{"compound": "BaCaCuO3", "space_group": "C2/m", "system": "(100) facet, film thickness 6.2 Å", "method": "PBEsol", "near-Fermi-level density of states (DOS, window half-width ≈ 0.2 eV) [states/eV per atom]": 0.110}
{"compound": "IrPdCuGa", "space_group": "F-43m", "system": "(110) facet, film thickness 8.4 Å", "method": "optB88-vdW", "near-Fermi-level density of states (DOS, window half-width ≈ 0.2 eV) [states/eV per atom]": 0.575}
{"compound": "Sc2SnN", "system": "(11-20) thin film, approximately 10 Å thick, indexed in the ordered unit cell, with Y on the outermost Sc sites", "method": "r2SCAN", "near-Fermi-level density of states (DOS, window half-width ≈ 0.2 eV) [states/eV per atom]": 0.472}
{"compound": "SrRuGa", "space_group": "P4/nmm", "system": "(101) facet, film thickness 15.1 Å", "method": "LDA", "near-Fermi-level density of states (DOS, window half-width ≈ 0.2 eV) [states/eV per atom]": 0.618}
{"compound": "YAuSi", "space_group": "P-6m2", "method": "PBEsol", "remark": "doubtful: it relaxed to a cell whose proportions differ from the given one's by over 8%", "near-Fermi-level density of states (DOS, window half-width ≈ 0.2 eV) [states/eV per atom]": 0.476, "average band velocity magnitude at EF [10⁵ m/s]": 5.919, "GH [GPa]": 47.13, "E_VRH [GPa]": 121.2, "elastic stiffness coefficient c11 [GPa]": 236.4, "elastic stiffness coefficient c12 [GPa]": 91.17}
{"compound": "Hf2ZrNi", "space_group": "P4/mmm", "system": "(110) surface, 11.2 Å film", "method": "LDA", "near-Fermi-level density of states (DOS, window half-width ≈ 0.2 eV) [states/eV per atom]": 0.989}
{"compound": "Nb3Al2", "space_group": "P4/mbm", "system": "(100) surface, 13.9 Å film", "method": "r²SCAN+SOC", "near-Fermi-level density of states (DOS, window half-width ≈ 0.2 eV) [states/eV per atom]": 0.628}
{"compound": "Pd2Te3", "space_group": "R-3c", "system": "(10-11) surface, 11.5 Å film", "method": "MGGAC", "near-Fermi-level density of states (DOS, window half-width ≈ 0.2 eV) [states/eV per atom]": 0.491}